Simulation summary

| Formula | Space group | Functional | Density of states within about 0.4 eV of the Fermi level [states/eV per atom] |
|---|---|---|---|
| Ti3Mo3C4Si2 | #164 | revPBE | 0.525 |